Calculated properties

crystal; system; method; remark; result
Ru-substituting Mg at the [001] symmetric tilt Σ5 (310) grain boundary in CsCl-type RuAl; one solute atom per 0.84 nm²; RPBE; not checked against measurements; Rice-Wang change in the work of separation per solute atom (negative if embrittling) (solute at its most stable site on either fracture surface) -1.12 eV
Ta segregant at the Σ11 (113)[1-10] STGB in fcc Cu; one solute atom per 0.85 nm²; r2SCAN meta-GGA; only its sign was checked against measurements; "Rice-Wang change in the work of separation per solute atom (negative if embrittling) (solute at its most stable site on either fracture surface) -0.02 eV; change in the work of separation per area (solute at its most stable site on either fracture surface) 0.00 J/m²"
B at the Σ7 (321)[-111] symmetric tilt grain boundary in fcc Ir; one solute atom per 0.83 nm²; r2SCAN meta-GGA; only its sign was checked against measurements; "Rice-Wang change in the work of separation per solute atom (negative if embrittling) (solute left where the cleavage finds it) -0.08 eV; change in the work of separation per area (solute left where the cleavage finds it) -0.02 J/m²"
O at the coincidence interface of Cu(111) with C-terminated 3C-SiC(-1-1-1); one solute atom per 0.72 nm², matched at 13:9 surface cells, rotated by 13.9°, SiC strained by -1.4% and -1.4%; DFT (PBEsol); "the same calculation in r2SCAN missed its lab check; an idealized interface, with no sites tried inside the SiC; includes a transfer of charge that parted faces wouldn't have"; Rice-Wang change in the work of separation per solute atom (negative if embrittling) (solute on the SiC fracture surface) -0.65 eV
O at the Σ3 (111)[1-10] symmetric tilt grain boundary in bcc Mo; one solute atom per 0.69 nm²; DFT (PBEsol); only its sign in r2SCAN was checked against measurements; Rice-Wang change in the work of separation per solute atom (negative if embrittling) (solute at its most stable site on either fracture surface) -0.95 eV
C-doped Σ3 (111)[1-10] symmetric tilt grain boundary of fcc Rh; one solute atom per 0.75 nm²; DFT (PBEsol); only its sign in r2SCAN was checked against measurements; Rice-Wang change in the work of separation per solute atom (negative if embrittling) (solute left where the cleavage finds it) -0.35 eV
Zr on an Al site at the Σ9 (221)[1-10] symmetric tilt grain boundary of CsCl-structured NiAl; one solute atom per 0.74 nm²; RPBE; "not checked against measurements; the cut leaves faces that lie above the crystal's plain ones"; Rice-Wang change in the work of separation per solute atom (negative if embrittling) (solute left where the cleavage finds it) 0.11 eV
N at the coincidence interface of Ru(0001) with N-terminated WC-type TaN(0001); one solute atom per 1.01 nm², matched at 16:13 surface cells, rotated by 13.9°, TaN strained by 2.2% and 2.2%; DFT (PBEsol); "the same calculation in r2SCAN missed its lab check; an idealized interface, with no sites tried inside the TaN; the fracture surfaces are metastable"; Rice-Wang change in the work of separation per solute atom (negative if embrittling) (solute on the TaN fracture surface) 0.04 eV
Si solute at the (10-12)[1-210] symmetrical tilt grain boundary in hcp Ru; one solute atom per 0.69 nm²; RPBE; only its sign in r2SCAN was checked against measurements; Rice-Wang change in the work of separation per solute atom (negative if embrittling) (solute left where the cleavage finds it) 0.06 eV
Ag substituting for Sc at the Σ5 (210)[001] symmetric tilt grain boundary in L12 Al3Sc; one solute atom per 1.12 nm²; DFT (PBEsol); not checked against measurements; Rice-Wang change in the work of separation per solute atom (negative if embrittling) (solute at its most stable site on either fracture surface) -0.30 eV
Al on the W site at the (114)[1-10] symmetric tilt grain boundary in C11b WSi₂; one solute atom per 0.82 nm²; DFT (PBEsol); not checked against measurements; Rice-Wang change in the work of separation per solute atom (negative if embrittling) (solute at its most stable site on either fracture surface) -1.69 eV
S at the Rh(111)/α-quartz SiO₂(0001) coincidence interface with O-terminated SiO₂; one solute atom per 0.81 nm², matched at 13:4 surface cells, rotated by 13.9°, SiO2 strained by -1.5% and -1.5%; DFT (PBEsol); "the same calculation in r2SCAN missed its lab check; an idealized interface, with no sites tried inside the SiO2; the fracture surfaces are metastable; the bare oxygen-rich face may have a lower form"; Rice-Wang change in the work of separation per solute atom (negative if embrittling) (solute on the Rh fracture surface) -3.16 eV
Sn substituting for Al at the (211) twin boundary in θ-CuAl2; one solute atom per 0.74 nm²; RPBE; not checked against measurements; Rice-Wang change in the work of separation per solute atom (negative if embrittling) (solute left where the cleavage finds it) -0.45 eV
Sb substituting for Si at the coincidence interface of tetragonal WSi2(110) with Ta-terminated WC-type TaN(0001); one solute atom per 0.71 nm², matched at 4:9 surface cells, rotated by 0.2°, TaN strained by 3.1% and 2.3%; r2SCAN meta-GGA; "this method missed its lab check; an idealized interface, with no sites tried inside the TaN; the host has moments that may be an artifact; the conductor would break within itself first"; "Rice-Wang change in the work of separation per solute atom (negative if embrittling) (solute on the WSi2 fracture surface) -2.54 eV; change in the work of separation per area (solute on the WSi2 fracture surface) -0.57 J/m²"
zirconium at the coincidence-lattice interface between the (001) faces of Mo and TiN; one solute atom per 0.79 nm², matched at 8:9 surface cells, rotated by 45°, TiN strained by -0.7% and -0.7%; DFT (PBEsol); "the same calculation in r2SCAN missed its lab check; an idealized interface, with no sites tried inside the TiN"; Rice-Wang change in the work of separation per solute atom (negative if embrittling) (solute on the TiN fracture surface) 4.45 eV
interstitial nitrogen at the commensurate Ti(0001)/RuAl(110) interface; one solute atom per 1.26 nm², matched at 10:18 surface cells, rotated by 5.3°, Ti strained by -2.2% and -4.2%; DFT (PBEsol); "the same calculation in r2SCAN missed its lab check; an idealized interface, with no sites tried inside the Ti; the conductor would break within itself first"; Rice-Wang change in the work of separation per solute atom (negative if embrittling) (solute on the Ti fracture surface) -0.95 eV